[r2SCAN+rVV10] bare Ta(110), surface Ta atom (bonded to 10 Ta, and to 2 O of the adsorbate; 0.1 Å above the adsorbate-free surface's top heavy atom) beside intact adsorbed HCOOH, coverage 0.81 per nm²: shortest Ta–Ta bond = 2.80 angstrom, largest bond length d(Ta–Ta) = 3.41 angstrom, minimum Ta–O bond distance to the adsorbed species = 2.23 angstrom, longest Ta–O bond length to the adsorbate = 2.45 angstrom